Computed values

Task: estimate the GGA-PBEsol result for a Be-for-Ti substitution in C54 titanium disilicide (space group Fddd) (remark: not checked against measurements).
Answer: relaxation volume ΔV_rel -2.7 Å3, dE_f/dε for biaxial strain in the (001) plane, tension positive 62 meV/% and strain coefficient of the formation energy for uniaxial stress along [100], tension positive 54 meV/%

Task: estimate the LDA result for Mn-doped antipolar orthorhombic Pbca ZrO2 with 9.38% Mn on the cation sites and 4.69% charge-compensating O vacancies on the O sites (cell and ions relaxed to zero stress, single Zr29Mn3O61 SQS cell) (remark: not checked against measurements).
Answer: short lattice constant of the pseudocubic cell 5.013 Å, pseudocubic lattice parameter b_pc, with a_pc ≤ b_pc ≤ c_pc 5.073 Å and length of the longest pseudocubic cell edge 5.135 Å

Task: estimate the r2SCAN+rVV10//rev-vdW-DF2 result for CH3NC(CH3)NCH2* + O* → CH3NC(CH3)NCH* + OH* on Rh(111) (remark: not checked against measurements; the slab's lower magnetic state isn't used).
Answer: reaction energy at infinite separation of the adsorbed species 0.18 eV

Task: estimate the r2SCAN-D4//rev-vdW-DF2 result for solid Zn(Me)2 (4 formula units per primitive cell of the P21/c molecular crystal) (remark: the same calculation in rev-vdW-DF2 missed its lab check on differences between like compounds; melting and decomposition are ignored; this method overstates metal-organics' vapor pressures, on average over tenfold).
Answer: base-10 logarithm of the vapor pressure in Pa at -150 °C -6.6, base-10 logarithm of the vapor pressure in Pa at -100 °C -0.9, base-10 logarithm of the vapor pressure in Pa at -50 °C 2.3, base-10 logarithm of the vapor pressure in Pa at 25 °C 4.9 and sublimation point at 1 Torr 221 K

Task: estimate the CCSD(T)//ωB97X-D3(BJ) result for vapor-phase Al(CF3)Cl splitting into neutral AlCl and CF3 fragments (remark: not checked against measurements).
Answer: D_0 1.26 eV

Task: estimate the B3LYP-D4/C-PCM result for TS1 for Si–N bond cleavage in Si(NH2)2F–NHSiH3 (silicon nitride cluster model) by HF2⁻ in water (no further explicit waters, etchant at 1 mol/L, associative path; at this point: Si-F forms).
Answer: interatomic distance r(Si-N) for the bond to the departing group 1.722 Å, modulus of the imaginary frequency ω_i 105 cm^-1, forming Si–F bond distance 2.472 Å and angle of the bond being formed to the leaving-group bond 78 °

Task: estimate the RPBE + defect scattering theory result for a Bi substitutional in niobium (space group Im-3m).
Answer: residual resistivity per atomic percent in the dilute limit 6.32 μΩ cm per at.%

Task: estimate the r2SCAN+rVV10 result for MoO2Cl2 adsorbed on fluorinated monoclinic ZrO2(-111), with 18.0 F per nm² (coverage 0.75 per nm², intact) (remark: the surface is metastable, as it has a lower form; a bond of the surface opens).
Answer: surface deformation energy 0.69 eV, deformation energy of the adsorbate 0.40 eV, interaction energy between the distorted adsorbate and distorted surface -2.14 eV, change in nonlocal dispersion energy on adsorption -0.41 eV, ΔZPE_ads 0.04 eV and highest harmonic vibrational frequency of the adsorbate 1045 cm^-1

Task: estimate the HSE06-D3(BJ)//r2SCAN+rVV10 with a ωB97M-V cluster correction result for the etch step (*Ge)GeF3 + HCl(g) → *GeH + GeClF3(g) (HCl breaking the last Ge-Ge back bond; once the site has reacted with 2 HF) on Ge(100)-(2×1), with one H on each dimer atom (1.28 nm² cell) (remark: not checked against measurements).
Answer: reactant adsorption energy (negative if bound) -0.27 eV

Task: estimate the ωB97M-V//ωB97X-D3(BJ) result for the gas-phase dissociative ionization e⁻ + SnH3(vinyl) → SnH3⁺ + C2H3 + 2 e⁻ (remark: not checked against measurements).
Answer: 0 K thermochemical limit for the reaction 10.78 eV

Q: What does LAK on r2SCAN geometries give for an In atom (neighbours O at 2.08, 2.10, 2.12, 2.13 and 2.22 Å; nearest metal Zn at 2.97 Å; 4.73 Å from the defect) at an O vacancy (charge +1; the missing O was bonded to 3 In; nearest metals In at 2.1 Å, In at 2.1 Å, In at 2.5 Å, Zn at 2.9 Å and In at 3.3 Å) in a-InGaZnO (In:Ga:Zn = 4:2:3) (remark: a learned potential made the glass; it may ionize in a larger cell; this form is never the stable one in HSE06)?
A: The s-projected atomic spin population (PAW sphere) is 0.004 electrons, the p contribution to the atom's net spin in its projector augmented-wave (PAW) sphere is 0.003 electrons and the spin-up minus spin-down d occupation in the atom's PAW sphere is 0.000 electrons.

Task: estimate the optB88-vdW//rev-vdW-DF2 result for atomic B adlayer on Ir(111) (simulation cell of 1.03 nm² in the surface plane).
Answer: average formation energy per adsorbate at a coverage of 1.0 nm⁻², relative to gas-phase BH3 and H2 -1.31 eV, average formation energy per adsorbate at a coverage of 3.9 nm⁻², relative to gas-phase BH3 and H2 -1.20 eV, average formation energy per adsorbate at a coverage of 7.8 nm⁻², relative to gas-phase BH3 and H2 -1.11 eV, average formation energy per adsorbate at a coverage of 9.7 nm⁻², relative to gas-phase BH3 and H2 -1.09 eV, average formation energy per adsorbate at a coverage of 11.6 nm⁻², relative to gas-phase BH3 and H2 -1.11 eV and average formation energy per adsorbate at a coverage of 23.3 nm⁻², relative to gas-phase BH3 and H2 -0.99 eV

Q: What does CCSD(T)//ωB97X-D3(BJ) give for gaseous AlMe3(PH3) (name: trimethyl(phosphine)aluminium) (remark: not checked against measurements; the ion is at best metastable)?
A: The VDE of the anion is 1.11 eV.

Task: estimate the HSE06 ΔSCF on r2SCAN geometries result for a Ga atom (neighbours O at 1.84, 1.85, 1.85 and 1.87 Å; nearest metal Ga at 2.96 Å) in amorphous In-Ga-Zn oxide (In:Ga:Zn = 1:3:2) (defect-free, quenched sample 7) (remark: not checked against measurements; a learned potential made the glass).
Answer: ΔE_B(Ga 2p) with respect to the pristine-film Ga average 0.10 eV

Q: What does HSE06 ΔSCF on r2SCAN geometries give for a Zn atom (neighbours O at 1.93, 1.97 and 2.01 Å; H at 1.62 Å; nearest metal Zn at 3.00 Å; 1.62 Å from the defect) at interstitial H (charge -1; as H on metal; nearest metals Zn at 1.6 Å, In at 2.1 Å, Zn at 2.5 Å, Ga at 2.5 Å and Zn at 3.2 Å) in a-InGaZnO (In:Ga:Zn = 2:1:2) (remark: not checked against measurements; a learned potential made the glass; usually not the lowest form at this charge; includes a lasting rearrangement of the glass; without the cell's charged background, about 0.2 eV higher per unit of positive charge)?
A: The ΔE_B(Zn 2p) with respect to the pristine-film Zn average is -0.35 eV.

Task: estimate the B3LYP-D4/C-PCM with no outer waters result for the water-solvated [Ni(C7H4O3)(H2O)4] complex (octahedral, triplet, ligand bound by 1 carboxyl O and 1 phenolic O; ligand, in any protonation state: salicylate).
Answer: O–H bond length for the most positively charged H 0.971 Å, zero-point vibrational energy (ZPVE) 511.0 kJ mol⁻¹ and number of atoms directly bonded to the nickel atom 6